Computed values

Formula & Space group & System & Theory & Remark & net magnetic moment μ [μB per atom] \\
\hline
B4 Fe2 Mn1 W3 & Amm2 & - & GGA-PBEsol & - & 0.48 \\
(100) Cr1 Fe3 Ir4 surface & I4/mmm & d_slab = 3.7 Å & DFT-LDA & doubtful & 0.93 \\
(110) Cu1 Mn1 Pt3 surface & Cmcm & d_slab = 7.6 Å & HSE & not the ground state & 0.99 \\
(110) Co1 Sc1 surface & Pm-3m & d_slab = 10.9 Å & HSE & - & 0.23 \\
(110) C3 Fe1 La3 surface & Cmcm & d_slab = 13.4 Å & GGA-PBEsol & - & 0.07 \\
Li2NiO2 & P-3m1 & (0001) surface, 14.8 Å film & LAK & - & 0.40 \\
FePt2Au & - & (11-20) film, about 8 Å thick, with Li for the outermost Au & DFT-LDA & - & 0.91 \\
MnAgAl2 & P4/mmm & - & OFR2 & - & 0.61 \\
Co2 Ni1 & - & (001) thin film, ~10 Å thick ({100} of the parent cubic lattice), outermost Co replaced by Rh & HSE & - & 1.46 \\
(110) ordered Fe₂Ga₀.₅Al₂.₅ surface & P4/mmm & d_slab = 6.2 Å & r²SCAN & - & 0.80 \\
Co4 Ir3 & R3m & - & r²SCAN & - & 1.21 \\
Mn1 Pt2 Sc1 & I4/mmm & - & r²SCAN+rVV10 & - & 1.12 \\